Calculated properties

Formula; Case; Method; Remark; Result
gaseous Ta(NEt)I3; name: (ethylimido)triiodotantalum; CCSD(T)//ωB97X-D3(BJ); not checked against measurements; "vertical ionization energy 9.09 eV; adiabatic ionisation energy 8.95 eV; AEA 1.65 eV"
gaseous AsCl2(OiPr); name: dichloro(isopropoxy)arsine; r²SCAN-D4//ωB97X-D3(BJ); not checked against measurements; "vertical ionization energy 10.02 eV; AEA 1.42 eV; vertical detachment energy of the anion 3.30 eV"
gaseous Mg(OH)(hfac); name: (hexafluoroacetylacetonato)(hydroxo)magnesium; PBE0-D3(BJ)//ωB97X-D3(BJ); not checked against measurements; "vertical ionization energy 9.84 eV; adiabatic ionisation energy 9.73 eV; vertical first electron affinity 1.48 eV; AEA 2.02 eV; vertical detachment energy of the anion 2.48 eV"
gaseous WCl5(NHtBu); name: (tert-butylamido)pentachlorotungsten; ωB97M-V//ωB97X-D3(BJ); not checked against measurements; vertical ionization energy 9.81 eV